Calculated properties

Formula & System & Method & Remark & Log10 of the reaction probability per collision from the gas (300 °C, if the layer doesn't block it) \\
\hline
reaction Ir(EtCp)(chd)* → Ir(chd)* + (EtCp)* on Ir(111) precovered with 5.6 CO per nm² & 1.61 nm² cell, chd: 1,3-cyclohexadiene & harmonic transition-state theory on r²SCAN+rVV10//rev-vdW-DF2 & the same calculation in rev-vdW-DF2 missed its lab check on clean surfaces' barriers; any barrier to entering the layer is left out; DFT didn't follow the whole path; the saddle is mainly another motion than the bond's breaking; may be too fast, as any rise to the separated fragments isn't counted & 0.0 \\